First-principles data

| formula | system | functional | remark | lower limit of log10 of the uptake rate on bare Si over that on dried SiO2 (400 °C) | lower limit of log10 of the uptake rate on bare Si over that on dried SiO2 (500 °C) | lower limit of log10 of the uptake rate on bare Si over that on dried SiO2 (600 °C) | upper limit of log10 of the uptake rate on bare Si over that on dried SiO2 (400 °C) | upper limit of log10 of the uptake rate on bare Si over that on dried SiO2 (500 °C) | upper limit of log10 of the uptake rate on bare Si over that on dried SiO2 (600 °C) |
|---|---|---|---|---|---|---|---|---|---|
| bare Si(100), with buckled dimers (p(2×2)) versus dried amorphous SiO2, with strained, exposed Si and 1.4 free OH per nm² | initial uptake of SiH4 with no inhibitor, precursor at 10 Pa | transition-state theory on rev-vdW-DF2//r2SCAN+rVV10 (no better than guessing on published processes) | this method missed its lab check on sticking probabilities; first steps on ideal surfaces, not a film's selectivity; one patch of a glass that a learned potential made; the limits are for a further step that takes 1 s or no time; the slab has a lower form; this approach missed its lab check on selectivity | 1.8 | 1.3 | 0.0 | 4.0 | 4.9 | 6.2 |